formula	system	theory	remark	mean reaction energy between zero coverage and this coverage [eV]	avg. reaction energy, initial coverage 5.1 nm⁻², final coverage as stated [eV]
H-terminated Si(100)-(2×1), one H per dimer atom, after substituting F for 6.8 H per nm²	reaction H(surface) + HF(g) → F(surface) + H2(g), 1.18 nm² slab cell	rev-vdW-DF2//r2SCAN+rVV10	r2SCAN+rVV10 missed its lab check on metals	-0.94	-0.89